Simulation summary

crystal  system  method  remark  Al 2p3/2 chemical shift referenced to the substrate's own Al 2p3/2 line [eV]
clean (0001)-oriented α-Al2O3 surface  surface Al atom (bonded to 3 O, and to Cl of the adsorbate; 0.5 Å above the adsorbate-free surface's top heavy atom) beside reacted SiMeCl3 (split into CH3Cl2Si (on Al and O) and Cl (on Al)), adsorbate coverage of 0.73 per nm²  PBEsol ΔSCF on r²SCAN+rVV10 geometries  its lab check passed, but had no case like this; other products may be lower  -0.67